When the point defect Sb$_{Mg}$ in MgO (magnesium monoxide) (charge +3) is calculated with DFT (r2SCAN), the distance from Sb to O (the 6 nearest O) is 1.99 Å and the stretching force constant between Sb and O (the 6 nearest O) is 12.2 eV/Å².
When the point defect Sb$_{Ga}$ in monoclinic gallia (octahedral Ga site, neutral) is calculated with DFT (r2SCAN), the distance from Sb to O (the 5th to 6th nearest O) is 2.34 Å and the stretching force constant between Sb and O (the 5th to 6th nearest O) is 1.4 eV/Å².